Computed values

With DD-RSH-CAM, we obtain for substitutional oxygen on the selenium site in wurtzite CdSe a shortest O–Cd bond length, q = 0 of 2.25 Å and an O off-site displacement, q = 0 of 0.01 Å.